DFT results

crystal	space group	case	theory	remark	result	observed
rhombohedral As	-	two-dimensional (2D) nanosheet, N = 3 layers	rVV10	doubtful	work function φ 4.53 eV	As (R-3m): work function 4.79 eV (photoelectric)
Mn₃Zr₃Ge₂Si(101̄0)	P6̄2m, no. 189	thickness t = 22.7 Å	MACE-MPA-0 (machine-learned potential)	-	surface energy per unit area 1.94 J m-2	-
intermetallic Mg₂Au₃AgHg₃	Cm, no. 8	-	GGA-PBEsol	-	average volume per atom 18.3 Å³ per atom	-
intermetallic NbCo₈	Immm, no. 71	-	PBEsol+DMFT	-	largest persistent d-electron local moment in the paramagnet 0.618 μB; largest unscreened (instantaneous) d-shell local moment 1.740 μB; quasi-particle mass in units of the bare band mass 2.005	-